Simulation summary

monoclinic HfO<sub>2</sub>, sulfur–sulfur complex (S<sub>O</sub>–S<sub>O</sub>), q = +2, 3-fold coordinated O site, host O–Hf bond lengths 2.04–2.14 Å; DFT (r2SCAN) (remark: such values missed their lab check, which had only other elements; the frozen core may make Hf's shifts 10 to 20% too large); defect-induced change in the 4f binding energy of one hafnium atom 2.1 Å from the center of the defect (initial-state model, relative to the perfect crystal): 0.38 eV; defect-induced change in the 4f binding energy of one hafnium atom 2.6 Å from the center of the defect (initial-state model, relative to the perfect crystal): 0.69 eV; defect-induced change in the 4f binding energy of one hafnium atom 3.1 Å from the center of the defect (initial-state model, relative to the perfect crystal): 0.33 eV; defect-induced change in the 4f binding energy of one hafnium atom 3.3 Å from the center of the defect (initial-state model, relative to the perfect crystal): 0.69 eV; defect-induced change in the 4f binding energy of one hafnium atom 3.5 Å from the center of the defect (initial-state model, relative to the perfect crystal): 0.61 eV
amorphous SiO<sub>2</sub> with a surface F coverage of 4.1 nm⁻², etch step (*O)SiF3 + H2O(g) → *OH + SiF3(OH)(g) (H2O breaking the last Si-O back bond; once the site has reacted with 2 HF), scission of the 1.60 Å bond at the Si with starting bonds Si-F 1.56, 1.57, 1.57 Å and Si-O 1.60 Å, in-plane cell area 1.45 nm²; HSE06-D3(BJ)//r2SCAN+rVV10 (remark: one edge is a state of the slab's back; one patch of a glass that a learned potential made; one site of one small amorphous model; the surface is metastable, as it has a lower form); theoretical band gap of the thin slab before the reaction step, including surface states: 7.71 eV; vacuum-aligned HOMO level of the starting slab: -9.67 eV; slab LUMO energy vs. vacuum before the reaction step: -1.96 eV; theoretical thin-slab energy gap at the reaction saddle point, taking surface states into account: 7.64 eV; theoretical E<sub>LUMO</sub> − E<sub>HOMO</sub> of the reacted thin slab (surface states counted, any gas product removed): 7.60 eV; top of the slab's occupied states relative to vacuum at the end of the step, with any evolved gas removed: -9.44 eV